DFT results

VZnGa2 (P4/mmm); MACE-MPA-0 (machine-learned potential) (remark: without LO-TO splitting); maximum zone-center phonon frequency (no LO-TO splitting) 211 1/cm
ordered BiSeI0.5Br0.5 (Pm), uniaxial [001] strain of +0.8%; r2SCAN+D3(BJ); theoretical minimum direct band gap 1.790 eV
Heusler MnCo2Ti (Fm-3m); GGA-PBEsol; lowest q = 0 optical phonon frequency ν_opt (minus sign if imaginary) 224.5 1/cm
ordered Rb0.5Li0.5GaS2 (I-4), +1% isotropic strain within the (100) plane; PET-OMAD-S (machine-learned potential); cell volume per atom 23.6 A^3/atom